DFT results

Q: What does HSE06 give for Ir2Ti2La (space group #139)?
A: The formation energy per atom is -0.90 eV/atom.

Task: estimate the LDA result for Al3N2P (space group #156) (remark: doubtful: it includes the strain energy of another functional's geometry).
Answer: formation energy per atom -1.07 eV/atom